cubic Mo<sub>3</sub>Ni<sub>2</sub>N (P4<sub>1</sub>32), r²SCAN geometry by r²SCAN with spin–orbit coupling + Boltzmann transport with a constant mean free path (remark: the same calculation in r2SCAN missed its lab check; may not be converged) -> ordinary Hall coefficient R<sub>0</sub> in the weak-field limit at 295 K (negative for electron-like carriers) 2.53 ×10⁻¹⁰ m³/C
baddeleyite-type hafnia, O-site Te, O site with 4 Hf ligands, mean bond length 2.20 Å, net spin moment 0 μB when the charge is +4 and 1 μB when it is +3 by DD-r²SCAN + one-dimensional multiphonon theory with HSE06 coupling (remark: it has rearranged away from the named sites; one charge is never the lowest (negative U); an unsure charge correction; from an extrapolated curve; other routes probably dominate; such values missed their lab check badly, and real capture can be far faster) -> electron capture cross-section σ<sub>n</sub> at 300 K via direct multiphonon emission, defect charge q = +4 before capture 5.4e-21 cm²
otherwise bare Si(001)-(2×1) with one P atom immediately beneath the site, reaction SiH2Cl* → SiHCl* + H* (decomposition of an adsorbed fragment; the group's H moves to a surface Si atom that is three or more bonds from its site, and its Si atom bonds to a surface Si atom that is two bonds from its site) at the two atoms of one dimer (Si-SiH2Cl and Si-Cl), 2.36 nm² supercell by r²SCAN+rVV10 (remark: not checked against measurements; a bare dimer is flat rather than buckled in some state; its electronic state is in doubt) -> energy of reaction -0.51 eV, reaction energy to the product at the most stable site found -1.13 eV
diamond cubic silicon (Fd-3m), Tc interstitial, charge -1, spin 1, about Td symmetry, nucleus: Si with 4 Si at 2.35 to 2.36 Å, 4.49 Å from the atom with the most spin, mean of 12 alike by DFT-HSE06 (remark: sensitive to the k-mesh) -> Voronoi spin population of the atom 0.009 electrons, atomic s spin population ρ<sub>s</sub> (PAW sphere) 0.003 electrons, PAW-sphere p spin population of the atom 0.002 electrons
elementary step WOCl* + * → WCl* + O* on W(110) by harmonic transition-state theory on r²SCAN+rVV10//rev-vdW-DF2 (remark: the same calculation in rev-vdW-DF2 missed its lab check on barriers) -> log10 of the rate constant of the forward reaction in s⁻¹ at 200 °C 3.9, log10 of the rate constant of the forward reaction in s⁻¹ at 300 °C 5.6, log10 of the rate constant of the forward reaction in s⁻¹ at 400 °C 6.7, log10 of the reverse rate coefficient in s⁻¹ per surface site at 300 °C, for unit coverages of the reacting species 4.2
polar orthorhombic (Pca21) Hf0.5Zr0.5O2 with Gd on 6.25% of the cation sites and compensating vacancies on 1.56% of the O sites, (001) film at 0% biaxial strain, one quasi-random Hf15Zr15Gd2O63 cell, uniform polarization reversal with the polar and spacer layers swapping roles by r²SCAN+rVV10 (remark: 4f levels left out) -> transition-state cell volume normalised by the number of cation sites 33.99 Å³, theoretical energy gap (at the transition state) 4.1 eV
hexagonal Sr<sub>7</sub>Au<sub>3</sub> (P6<sub>3</sub>mc), r²SCAN geometry by HSE06 + Boltzmann transport with a constant mean free path (remark: not checked against measurements) -> three-axis-averaged transverse orbital Δρ/ρ(0) at Bℓ = 100 T nm (ℓ the mean free path) 4.3 %, three-axis-averaged transverse orbital Δρ/ρ(0) at Bℓ = 1000 T nm (ℓ the mean free path) 94 %, orbital contribution to the longitudinal magnetoresistance at Bλ = 100 T nm, averaged over x, y and z 1.6 %, orbital contribution to the longitudinal magnetoresistance at Bλ = 1000 T nm, averaged over x, y and z 23 %
trigonal Ni<sub>2</sub>Al<sub>3</sub> (P-3m1), Al-site Co, Al(2d) site by RPBE -> on-site magnetic moment of the Co point defect, component along the net moment of the supercell 1.60 Bohr magnetons
removal of one hydrogen atom from an isolated BH(NH<sub>3</sub>) molecule to leave B(NH<sub>3</sub>) by PBE0-D3(BJ)//ωB97X-D3(BJ) (remark: not checked against measurements; a ground state's spin is unsure) -> D_0 3.46 eV
cubic silicon carbide (F-43m), slip by 1/6[11-2] on (111), glide set, n = 10×10²⁰ cm⁻³ by PBEsol on r²SCAN geometries (remark: not checked against measurements) -> unstable stacking fault energy γ<sub>usf</sub> with relaxation only normal to the slip plane 2948 mJ/m², generalized stacking fault energy (GSFE) at the end of the slip path, relaxed only normal to the fault plane 58.7 mJ/m²
gaseous HfH, name: hafnium monohydride by binary-encounter-Bethe (BEB) theory on Hartree-Fock orbitals with an ωB97M-V threshold (remark: not checked against measurements; its ionization threshold is unsure; Hartree-Fock's electronic state may differ from DFT's) -> 50 eV total electron ionisation (EI) cross-section 7.06 Å², 70 eV total electron ionisation (EI) cross-section 6.71 Å², 100 eV total electron ionisation (EI) cross-section 6.02 Å², 200 eV total electron ionisation (EI) cross-section 4.35 Å², 500 eV total electron ionisation (EI) cross-section 2.41 Å², 1000 eV total electron ionisation (EI) cross-section 1.43 Å²
tetragonal ditantalum silicide (I4/mcm), Cl interstitial by PBEsol + defect scattering theory (remark: not checked against measurements; spin-orbit coupling would change it) -> orientationally averaged specific residual resistivity (dilute limit) 54.7 μΩ cm per at.%